First-principles data

[PBE+D3(BJ)] Hf1 S1 Te1 [No. 187]: calculated band gap = 0.0 eV
[LDA] O2 Pt1, 2D sheet, biaxially strained in plane by -0.8%: calculated minimum direct energy gap = 2.151 eV
[PET-OMat-S (machine-learned potential)] Na5Cd2As3 [I4/mmm]: arithmetic mean of the Voigt and Reuss shear moduli = 18.33 GPa, Hill-averaged Young's modulus = 45.67 GPa, elastic tensor component C11 = 61.21 GPa, elastic tensor component C12 = 13.58 GPa, elastic tensor component C13 = 18.89 GPa, elastic tensor component C33 = 45.48 GPa
[PBE+D3(BJ)] 4H(b)-TaSe₂, (0001) biaxial strain, ε = -1.2%: density of states within about 0.4 eV of the Fermi energy = 0.518 states/eV per atom, E_strain = 3.620 meV atom⁻¹, average of the two in-plane principal stresses (tension taken as positive) = -2.314 GPa
[mBJ] ScInO3 [R3c], -2.4% biaxial strain in the (0001) plane: calculated band gap = 4.9 eV
[SevenNet-0 (machine-learned potential)] Cd1 Mg3 O4 [No. 221]: average volume per atom = 11 Å3/atom
[PBE+D3(BJ)] Nb1 Se1 Te1 [No. 187]: wavenumber of the lowest-lying optical phonon at the Brillouin zone centre (negative if imaginary) = 21.71 cm⁻¹
[LDA] Al3 Ga3 In2 N8 [No. 8]: calculated band gap = 1.3 eV
[rev-vdW-DF2] F12 Pd1 Pt1 Rb4 [No. 166], (0001) biaxial strain, ε = -2.4%: calculated minimum direct energy gap = 1.562 eV
[GFN1-xTB (tight binding)] hexagonal WS₂, (0001) biaxial strain, ε = +3%: wavenumber of the lowest-lying optical phonon at the Brillouin zone centre (negative if imaginary) = 22.23 cm⁻¹
[PBE] Mo1 S2, 2D sheet, biaxially strained in plane by +1.2%: wavenumber of the lowest-lying optical phonon at the Brillouin zone centre (negative if imaginary) = 272.9 cm⁻¹
[PBE] Fe3Co2Ni [Cmmm], -1.5% uniaxial strain along [010]: density of states within about 0.2 eV of the Fermi energy = 0.934 states/eV per atom, spin polarisation of the electronic states near the Fermi level = -71.83 %, largest local spin magnetic moment μ_spin = 2.730 μ_B, E_strain = 0.527 meV atom⁻¹, σ_uniaxial (tensile > 0) = -1.507 GPa
[rVV10] Ge4 S1 Se2 Te1 [No. 6], (001) biaxial strain, ε = +2.25%: calculated band gap = 0.8 eV
[revPBE] Ce1 S1 [No. 225] (remark: doubtful): density of states within about 0.2 eV of the Fermi energy = 2.465 states/eV per atom
[MACE-MPA-0 (machine-learned potential)] cubic perovskite BaMoO₃, (110) biaxial strain, ε = +3%: average volume per atom = 15 Å3/atom
[PBEsol] Ba2BiTaO6 [R-3]: E_form = -2.6 eV/atom